Calculated properties

## gaseous SiCl4(NMe3)
PBE0-D3(BJ) results
Si-Cl distance (centre to ligand): 2.023 Å
Si-N distance (centre to ligand): 3.374 Å
intrinsic atomic orbital charge on the central Si: 1.13 e
Bader charge on the central Si: 2.96 e

## second transition state in the aqueous cleavage of the Si-Cl bond of SiCl3-Cl by water, 3 further explicit waters, in pure water, associative path; at this point: H transfer
B3LYP-D4/C-PCM results
Si-Cl distance (bond to the leaving group): 2.122 Å
magnitude of the imaginary frequency: 531 cm-1